With harmonic transition-state theory on r²SCAN+rVV10//rev-vdW-DF2, we obtain for cyclo[CH2CH2CH2CHCH]_ads → cyclo[CH2CH2CHCHCH]_ads + H_ads at the iridium (100) surface (remark: the same calculation in rev-vdW-DF2 missed its lab check on barriers) a log10 k_fwd (s⁻¹) at 200 °C of 10.1, a log10 k_fwd (s⁻¹) at 300 °C of 10.6, a log10 k_fwd (s⁻¹) at 400 °C of 11.0, a log₁₀(k_−1/s⁻¹), reverse step, per site with θ = 1 for each reacting adsorbate, T = 300 °C of 4.8 and a log10 of the reactive sticking probability at 300 °C of 0.0.
With harmonic transition-state theory on optB88-vdW//rev-vdW-DF2, we obtain for the reaction Ni(CH3CH(CH2)NC(CH3)NCH(CH3)CH3)(iPr-amd)* → Ni(iPr-amd)* + CH3CH(CH2)NC(CH3)NCH(CH3)CH3* on Ni/Si-terminated NiSi(010) (axes b < a < c) (iPr-amd: N,N'-diisopropylacetamidinate) (remark: the same calculation in rev-vdW-DF2 missed its lab check on barriers; the surface itself rearranges; no saddle, as the path falls straight to the products) a log10 k_fwd (s⁻¹) at 200 °C of 11.9, a log10 k_fwd (s⁻¹) at 300 °C of 12.0 and a log10 k_fwd (s⁻¹) at 400 °C of 12.0.